Within vdW-DF3-opt1, Mg2TeCl2 (R-3m, #166) is found to have a formation enthalpy of -1.5 eV atom⁻¹. La4CuZn (P4/mmm, #123) was studied in DFT (r2SCAN), where its unit-cell parameter a equals 3.781 Å and its c lattice constant equals 12.62 Å. Within BLYP, Se substituting for O (site 1 of 2) in ramsdellite TiO2 (Pnma) (1 in 16) (remark: doubtful: it includes the strain energy of another functional's geometry) is found to have a substitution energy of 4.6 eV. Rhodium incorporated on the platinum sublattice (Rh_Pt) in 1T-platinum(IV) selenide (P-3m1, #164) (sublattice concentration 1/9) was studied in optB88-vdW, where its near-Fermi-level density of states (DOS, window half-width ≈ 0.4 eV) equals 0.216 states/eV per atom. Within DFT (r2SCAN), a neutral titanium vacancy (V_Ti) in Ti2Co4Al3 (P-3m1, #164) (supercell of 36 atoms) is found to have a near-Fermi-level density of states (DOS, window half-width ≈ 0.4 eV) of 0.358 states/eV per atom, a spin polarisation of the electronic states near the Fermi level of 43.23 %, a total magnetization of the cell of 15.81 Bohr magnetons and a largest local magnetic moment (spin contribution) of 1.361 Bohr magnetons. Within DFT (r2SCAN), CdHg2Se3 (Cc, #9) is found to have an atomic volume of 29 A^3/atom. BaSrPdAl (R3m, #160) was studied in r2SCAN+D3(BJ), where its formation enthalpy equals -0.4 eV atom⁻¹. NbVP (P31m) was studied in DFT (r2SCAN), where its near-Fermi-level density of states (DOS, window half-width ≈ 0.4 eV) equals 0.606 states/eV per atom. A (100)-oriented surface of CoPt3 (I4/mmm, #139) (7.6 Å thin film) was studied in BEEF-vdW, where its magnetic moment per atom equals 0.7 μB per atom. Gallium incorporated on the tin sublattice (Ga_Sn) in TlSnCl3 (thallium trichlorostannate) (R-3, #148) (sublattice concentration 1/6) was studied in hybrid DFT (HSE06), where its calculated largest spacing between adjacent energy levels near the Fermi level equals 1.549 eV, its calculated HOMO-LUMO energy gap ΔEHL equals 1.274 eV, its total magnetization of the cell equals 1 Bohr magnetons and its largest local magnetic moment (spin contribution) equals 0.390 Bohr magnetons. V4Mo (R-3m, #166) was studied in PET-MAD-S 1.6 (machine-learned potential), where its Hill shear modulus equals 44.00 GPa, its Hill-averaged Young's modulus equals 120.6 GPa, its elastic constant C11 equals 211.3 GPa, its elastic constant C12 equals 123.1 GPa, its elastic constant C13 equals 131.0 GPa and its elastic constant C33 equals 201.7 GPa. Within OFR2, CaMgY2 (P4mm, #99) is found to have a near-Fermi-level density of states (DOS, window half-width ≈ 0.4 eV) of 1.346 states/eV per atom. Within DFT-PBEsol, a (11-20)-oriented surface of Fe3Co3Ni (R3m, #160) (6.2 Å thin film) is found to have a mean nearest-neighbor separation of 2.365 Å, a slab thickness d between the centres of the outermost atoms of 5.122 Å and a smallest interatomic separation of 2.301 Å. PtNiAl2 (Fm-3m) was studied in MS0 (remark: doubtful: it includes the strain energy of another functional's geometry), where its formation enthalpy equals -0.9 eV atom⁻¹. TaRu3 (Pm-3m, #221) was studied in DFT (LDA), where its near-Fermi-level density of states (DOS, window half-width ≈ 0.4 eV) equals 1.121 states/eV per atom. Strontium incorporated on the cesium sublattice (Sr_Cs) in Cs2PdF4 (P4/mmm, #123) (sublattice concentration 1/8) was studied in DFT (LDA) (remark: doubtful: it includes the strain energy of another functional's geometry), where its substitution energy equals -2.3 eV. CuTa2O6 (copper(II) tantalate) (Imm2, #44) was studied in r2SCAN+D3(BJ)-ATM, where its largest local magnetic moment (spin contribution) equals 0.665 Bohr magnetons. Within r2SCAN+D3(BJ)+SOC, the (110) surface of Pt8Sn (I4/mmm) (11.8 Å film) is found to have an electron work function of 5.5 eV. Within MS0, neutral cobalt on the silicon site (Co_Si) in TaCoSi (Pnma, #62) (24-atom cell, μi = μi(pure element)) (remark: doubtful: it includes the strain energy of another functional's geometry) is found to have a defect formation enthalpy ΔHf of 2.0 eV. Within HISS, a (100)-oriented surface of ordered In0.5Ga0.5P0.5As0.5 (Pmm2, #25) (10.1 Å thin film) is found to have an ionization energy of 5.6 eV. Within hybrid DFT (HSE06), a (010)-oriented surface of CuBSSe (Cc, #9) (7.2 Å thin film) is found to have a calculated direct band gap of 2.320 eV. Mg4FeRh5 (P4/mmm, #123) was studied in MACE-MPA-0 (machine-learned potential) (remark: without LO-TO splitting), where its highest optical phonon frequency at Γ equals 287 cm-1. Within DFT (LDA), a neutral Nb-on-Zr antisite in a sheet of HfZrNbS6 (36-atom cell, from the pure elements) (remark: doubtful: it includes the strain energy of another functional's geometry) is found to have a defect formation enthalpy ΔHf of 1.7 eV. Mg6S5Se (C2/m, #12) was studied in hybrid DFT (HSE06), where its smallest interatomic separation equals 2.562 Å.